Calculated properties

Formula; System; Theory; Remark; Result
OH-terminated α-cristobalite SiO2(101) bearing 4.9 single Si–OH groups per square nanometer; "S atom (in Cl3HMoS; bonded to H and Mo) of the adsorbed product of the step O-MoCl4* + H2S → O-MoCl3(SH)* + HCl (earlier: MoCl5 binds at O-H and loses Cl as HCl), coverage 0.61 per nm²"; PBEsol ΔSCF on r2SCAN+rVV10 geometries; "not checked against measurements; the product may have lower forms"; S 2p3/2 core-level shift with respect to S bound to 2 H atoms in gaseous H2S -1.25 eV
clean Si-Co-Si trilayer-terminated CoSi2(111); S atom (bonded to 3 Si of the surface) of adsorbed atomic S, coverage 0.91 per nm²; RPBE ΔSCF on r2SCAN+rVV10 geometries; "not checked against measurements; a bond of the surface opens"; S 2p3/2 chemical shift from sulfur bonded to 2 H in the free H2S molecule, vacuum-referenced by adding the adsorbate-free surface's work function -3.45 eV
adsorbate-free Ru(0001); S atom (bonded to 3 Ru of the surface) of reacted COS (split into CO (on Ru) and S (on Ru)), coverage 0.99 per nm²; PBEsol ΔSCF on r2SCAN+rVV10 geometries; "not checked against measurements; other products may be lower"; S 2p3/2 BE shift (after adding the work function of the surface without adsorbates, reference: S attached to C in COS vapor) -3.84 eV
adsorbate-free Rh(111); S atom (bonded to H and C, and to 2 Rh of the surface) of intact adsorbed BuSH, coverage 1.01 per nm²; r2SCAN ΔSCF on r2SCAN+rVV10 geometries; "not checked against measurements; at best metastable, as a reacted form is lower"; "core-level S 2p3/2 binding-energy shift (relative to S bonded to H and C in gaseous BuSH, after adding the adsorbate-free surface's work function) 0.09 eV; initial-state part of the S 2p3/2 shift (relative to S bonded to H and C in gaseous BuSH, after adding the adsorbate-free surface's work function) 3.49 eV; final-state (screening) part of the S 2p3/2 shift (relative to S bonded to H and C in gaseous BuSH, after adding the adsorbate-free surface's work function) -3.40 eV"
bare Cu(111); S atom (bonded to H and C, and to Cu of the surface) of intact adsorbed BuSH, coverage 1.14 per nm²; r2SCAN ΔSCF on r2SCAN+rVV10 geometries; not checked against measurements; "core-level S 2p3/2 binding-energy shift (relative to S bonded to H and C in gaseous BuSH, after adding the adsorbate-free surface's work function) -0.56 eV; initial-state part of the S 2p3/2 shift (relative to S bonded to H and C in gaseous BuSH, after adding the adsorbate-free surface's work function) 2.26 eV; final-state (screening) part of the S 2p3/2 shift (relative to S bonded to H and C in gaseous BuSH, after adding the adsorbate-free surface's work function) -2.82 eV"
pristine C54 TiSi2(001); S atom (bonded to H and C, and to Ti of the surface) of intact adsorbed BuSH, coverage 0.64 per nm²; PBEsol ΔSCF on r2SCAN+rVV10 geometries; "not checked against measurements; the thin slab distorts; the surface is metastable, as it has a lower form"; core-level S 2p3/2 binding-energy shift (relative to S bonded to H and C in gaseous BuSH, after adding the adsorbate-free surface's work function) -1.34 eV
bare α-Al2O3(0001); "S atom (bonded to 2 H, and to Al of the surface; donating an H bond to O) of intact adsorbed H2S, coverage 0.73 per nm²"; PBEsol ΔSCF on r2SCAN+rVV10 geometries; "not checked against measurements; at best metastable, as a reacted form is lower"; S 2p3/2 core-level shift with respect to S bound to 2 H atoms in gaseous H2S -0.29 eV
clean RuAl(110); S atom (bonded to 2 H, and to 2 Ru of the surface) of intact adsorbed H2S, coverage 1.00 per nm²; PBEsol ΔSCF on r2SCAN+rVV10 geometries; "not checked against measurements; at best metastable, as a reacted form is lower"; S 2p3/2 chemical shift from sulfur bonded to 2 H in the free H2S molecule, vacuum-referenced by adding the adsorbate-free surface's work function -1.17 eV
clean TiN(100); "S atom (in F2S, which has no bond to the surface; bonded to 2 F) of reacted SF6 (split into F2S (with no bond to the surface) and 4 × F (on Ti)), coverage 0.86 per nm²"; RPBE ΔSCF on r2SCAN+rVV10 geometries; "not checked against measurements; other products may be lower; a charge-transfer final state, so the main line may lie higher"; S 2p3/2 chemical shift from sulfur bonded to 6 F in the free SF6 molecule, vacuum-referenced by adding the adsorbate-free surface's work function -12.26 eV
adsorbate-free Ir(111); S atom (bonded to 2 H, and to Ir of the surface) of intact adsorbed H2S, coverage 0.98 per nm²; PBEsol ΔSCF on r2SCAN+rVV10 geometries; "not checked against measurements; at best metastable, as a reacted form is lower"; S 2p3/2 chemical shift from sulfur bonded to 2 H in the free H2S molecule, vacuum-referenced by adding the adsorbate-free surface's work function -0.71 eV
bare Si(100), with buckled dimers (p(2×2)); "S atom (in C2H5S; bonded to C, and to Si of the surface) of reacted EtSH (split into C2H5S (on Si) and H (on Si)), coverage 0.85 per nm²"; HSE06 ΔSCF on r2SCAN+rVV10 geometries; "not checked against measurements; other products may be lower"; S 2p3/2 binding energy minus that of S attached to H and C in gaseous CH3CH2SH -2.02 eV
adsorbate-free Mo(110); S atom (bonded to H and C, and to 2 Mo of the surface) of intact adsorbed PhSH, coverage 0.89 per nm²; RPBE ΔSCF on r2SCAN+rVV10 geometries; "not checked against measurements; at best metastable, as a reacted form is lower"; core-level S 2p3/2 binding-energy shift (relative to S bonded to H and C in gaseous PhSH, after adding the adsorbate-free surface's work function) -0.82 eV